First-principles data

formula	symmetry	case	theory	remark	result
monoclinic BaGeO2(SO4)	No. 4	-	r²SCAN	-	density 4.21 g/cm³; energy above competing phases 58 meV/atom; cohesive energy 5.06 eV/atom
cubic Cs2LiAlF6	No. 225	-	r²SCAN	-	energy of formation -3.38 eV per atom
rhombohedral Sr3As2	No. 167	spin polarisation off	r²SCAN	-	density 3.68 g/cm³; cohesive energy 3.53 eV/atom
orthorhombic Ca3Hf2Ge	No. 59	-	r²SCAN	the magnetic order is undecided	net moment 0.02 μB per atom
monoclinic FeIn4SbO10	No. 6	-	r2SCAN+U	-	largest atomic moment 3.91 μB; magnetisation 0.00 T; lead of parallel spins over the best other order -136 meV per magnetic atom
orthorhombic BiSbCl8(101) surface	No. 62	-	r2SCAN+rVV10	-	ionization potential 8.21 eV
orthorhombic CsFeO2	No. 46	-	r2SCAN+U	-	density 4.87 g/cm³; energy above competing phases 7 meV/atom
triclinic Zr2WSe7	No. 1	-	r2SCAN+rVV10	-	volume 24.4 Å³ per atom
tetragonal Cd2SnSiP4	No. 82	-	G₀W₀@HSE06	-	least direct gap by G0W0 from HSE06 2.12 eV; excess of the least direct gap over the band gap by G0W0 from HSE06 0.00 eV
tetragonal ZrCo4Ge2	No. 136	-	PBEsol	-	volume 12.8 Å³ per atom
BaNiSi2O6	I4/mmm	(001) surface, no spin	PBEsol	-	ionization potential 2.43 eV
trigonal MnInGaAlO6	No. 156	-	r²SCAN	-	bulk modulus 207 GPa